* gaseous WCl5(OH2), name: aquapentachlorotungsten: binary-encounter-Bethe (BEB) theory on G0W0 levels//ωB97X-D3(BJ) (remark: not checked against measurements) total electron-impact ionization cross section at 70 eV 25.0 Å², total electron-impact ionization cross section at 100 eV 24.0 Å², total electron-impact ionization cross section at 200 eV 18.7 Å², total electron-impact ionization cross section at 500 eV 10.8 Å², total electron-impact ionization cross section at 1000 eV 6.49 Å²